First-principles data

| formula | space group | system | method | Seebeck coefficient S at T = 900 K and doping concentration 1e+18 cm⁻³ [uV/K] | Seebeck coefficient S at T = 900 K and doping concentration 1e+19 cm⁻³ [uV/K] | Seebeck coefficient S at T = 900 K and doping concentration 1e+20 cm⁻³ [uV/K] | Seebeck coefficient S at T = 900 K and doping concentration 1e+21 cm⁻³ [uV/K] |
|---|---|---|---|---|---|---|---|
| rhombohedral BiKLi6O6 | #166 | p-type carriers | r2SCAN+SOC | 841 | 643 | 444 | 246 |
| Sr2ZnWO6 | P21/c | holes | r2SCAN+SOC | 819 | 621 | 423 | 227 |
| CaNbO2N | Pmc21 | electrons | r2SCAN+SOC | -778 | -580 | -382 | -185 |
| Cu(C4H4N2)(SCN) | P21 | holes | HSE06+SOC | 725 | 527 | 331 | 150 |